DFT results

Q: What does r²SCAN give for BaAuZn2Al (space group Imm2)?
A: The plasma frequency is 4.54 eV, the rms band velocity at the Fermi level is 5.81 ×10⁵ m/s, the product of electrical resistivity ρ and carrier mean free path λ is 15.8 ×10⁻¹⁶ Ω m², the lowest plasma frequency ωp is 3.96 eV, the maximum plasma frequency is 4.96 eV and the resistivity–mean free path product along the best axis is 13.4 ×10⁻¹⁶ Ω m².

Q: What does r²SCAN give for LaAg3Al2 (space group Cmcm)?
A: The partial DOS of La 5d states at EF per eV and La atom is 0.98, the partial DOS of La 4f states at EF per eV and La atom is 0.10, the partial DOS of Ag 4d states at EF per eV and Ag atom is 0.056 and the partial DOS of Al 3p states at EF per eV and Al atom is 0.39.

Q: What does r²SCAN give for Ti3Au2In (space group P4/mmm)?
A: The magnitude of ms(Ti) with SOC is 0.84 Bohr magnetons.

Q: What does r²SCAN give for MgCrNi6 (space group P4/mmm)?
A: The partial DOS of Cr 3d states at EF per eV and Cr atom is 1.09 and the partial DOS of Ni 3d states at EF per eV and Ni atom is 1.04.